DFT results

cobalt disilicide in #225, Cu_i defect
functional: LAK + defect scattering theory
remark: not checked against measurements
residual resistivity increase per at.% of defects, dilute limit: 8.25 μΩ cm per at.%

a-InGaZnO4 model prepared by cooling at 3 K/ps, In atom (bonded to 5 O; 2.60 Å from the defect) at interstitial H (charge +1; as a hydroxyl; nearest metals Ga at 2.4 Å, In at 2.6 Å, Zn at 2.7 Å, Zn at 2.7 Å and Ga at 2.9 Å)
functional: LAK on r²SCAN geometries
remark: such values missed their lab check, which had only other elements; a learned potential made the glass
QCC C_Q for In-115: -275 MHz

substrate-free ZrO2 film with a thickness of 3 cation layers, cut parallel to the (101) plane of the polar Pca21 crystal, polar axis: c, adsorbates: none, face labels: as-cut polarization
functional: PBEsol on r²SCAN+rVV10 geometries
remark: not checked against measurements
parent bulk phase energy with the monoclinic (P21/c) bulk set to zero: 52.3 meV per cation

Σ5 (310)[001] symmetric tilt grain boundary in CsCl-type NiAl
functional: DFT-r2SCAN
remark: not checked against measurements
W_sep (work of separation): 3.52 J m⁻²

LaF3(0001), reaction La* + 3 F* + 3 SiBr4(g) → La vacancy + LaBr3(g) + 3 SiFBr3(g) at a top La atom (originally bonded to 9 F), 1.33 nm² cell
functional: HSE06-D3(BJ)//r²SCAN+rVV10
remark: r2SCAN+rVV10 missed its lab check on which materials etch
overall energy of reaction per atom etched: 4.39 eV

the reaction SiCH3* + H* → CH4* + Si* on Si-terminated C49-TiSi2(021) (axes a < c < b)
functional: rev-vdW-DF2
C-Si bond length in the transition state (breaking bond): 2.19 angstrom
C–H distance in the transition state, forming bond: 1.38 angstrom
abs(ν_imag) at the TS, rigid slab: 1294 cm⁻¹
Bader charge on the adsorbate in the transition state (net): -0.10 e
ΔZPE‡ (forward): -0.08 eV

oxygen vacancy near the a-ZrO2/a-Al2O3 interface, 3.1 Å into a-ZrO2 from interface 2, 2 Zr neighbors, EF = E_VBM(a-ZrO2), O2 molecule reference
functional: DFT-r2SCAN
remark: one site in one model; not converged with the cell's size; not checked against measurements
ΔEf, charge state 0: 6.83 eV

amorphous indium gallium zinc oxide with an atomic ratio of In:Ga:Zn = 2:1:3, O atom (bonded to 1 In and 3 Zn; 2.84 Å from the defect) at an O vacancy (charge +2; the missing O was bonded to 1 In, 1 Ga and 2 Zn; nearest metals Zn at 1.8 Å, In at 2.1 Å, Zn at 2.5 Å, Ga at 2.7 Å and Zn at 3.1 Å)
functional: LAK on r²SCAN geometries
remark: such values missed their lab check; a learned potential made the glass; includes a lasting rearrangement of the glass
C_Q (e²qQ/h) of ¹⁷O: -3.93 MHz

alpha-silicon nitride, Mg_i defect
functional: r²SCAN with HSE06 band edges
remark: a lower state may be missing; the host's gap may be too narrow
(2+/0) charge transition level above the VBM: 4.52 eV
(2+/0) charge transition level below the CBM: 1.62 eV

Hf0.5Zr0.5O2:Ga (Pca2₁, 6.25% cation-site substitution, 1.56% of O sites vacant for charge balance), (001) film, 0% epitaxial strain, one Hf15Zr15Ga2O63 SQS supercell
functional: DFT-r2SCAN
remark: not checked against measurements
direction-averaged clamped-strain static permittivity: 25.2
through-thickness static dielectric constant at fixed strain: 28.7
mean high-frequency relative permittivity: 4.81
κ along the long axis a (static, fixed strain): 20.6
static relative permittivity εr along the b axis at constant strain: 26.3
εcc(0) at fixed strain, c being the polar axis: 28.7

amorphous indium gallium zinc oxide with an atomic ratio of In:Ga:Zn = 3:1:2, O atom (bonded to 3 In and 1 Zn; 2.71 Å from the defect) at an O vacancy holding one H (charge +1; as H on metal; the missing O was bonded to 2 In and 2 Zn; nearest metals Zn at 1.8 Å, In at 2.1 Å, In at 2.5 Å, Zn at 2.6 Å and In at 3.1 Å)
functional: LAK on r²SCAN geometries
remark: such values missed their lab check; a learned potential made the glass
C_Q (e²qQ/h) of ¹⁷O: -2.22 MHz

gas-phase dissociative ionization e⁻ + SiHMeCl2 → SiMeCl2 + H⁺ + 2 e⁻
functional: CCSD(T)//ωB97X-D3(BJ)
remark: not checked against measurements
0 K thermochemical threshold energy: 17.55 eV